## lithium nitride hydride (Li4NH) (I41/a)
GGA-PBEsol results
minimum optical phonon frequency ω_min at the Γ point (imaginary modes negative): 174.2 cm-1
average electronic part of the relative permittivity: 5.323
direction-averaged n(0): 2.307
ne − no: -0.142

## BiKO2 (R-3m), at 10 GPa
GGA-PBE results
minimum optical phonon frequency ω_min at the Γ point (imaginary modes negative): 58.69 cm-1